Simulation summary

cerium-doped ZrO2 in the polar Pca2_1 phase, Ce on 6.25% of cation sites ((001) film at 0% biaxial strain, one quasi-random Zr30Ce2O64 cell, uniform polarization reversal with the polar and spacer layers swapping roles) was studied in r2SCAN+rVV10 (remark: not checked against measurements), where its activation barrier for ferroelectric switching equals 33.6 meV per formula unit, its end-point energy difference of the switching path (final minus initial) at fixed dopant arrangement equals 0.0 meV per formula unit and its spontaneous polarisation along c, taken as half the switched charge equals 50.8 μC/cm2. Within HSE06+rVV10 on r2SCAN+rVV10 geometries, one W atom on free-standing monolayer 1H-WSe2 with a vacancy of one W and three of its Se neighbours (cut from the upper face) (remark: not checked against measurements; leaving the opening costs more) is found to have a permeation barrier across the sheet, referenced to the lowest-energy site of 1.45 eV. Within PBE0-D3(BJ)//ωB97X-D3(BJ), F-atom loss on electron ionization of gaseous ReF4 (products: ReF3⁺ + F + 2 e⁻) (remark: not checked against measurements) is found to have a thermochemical reaction threshold ΔE(0 K) of 13.48 eV. Ti migration by the interstitial mechanism in monoclinic HfO2 (P21/c) (path: the lowest for long-range travel along one line, charge +2) was studied in r2SCAN meta-GGA (remark: a change of spin could lower the barrier; not checked against measurements), where its lowest principal component of the activation elastic dipole tensor, transition state minus the orientation average of the ground state (positive if the crystal expands) equals -0.8 eV, its middle principal value of the elastic dipole difference between the transition state and the orientational average of the ground state, positive for expansion equals 13.6 eV and its largest principal value of the saddle-point elastic dipole tensor relative to the orientationally averaged ground-state dipole tensor (positive for lattice expansion) equals 26.7 eV.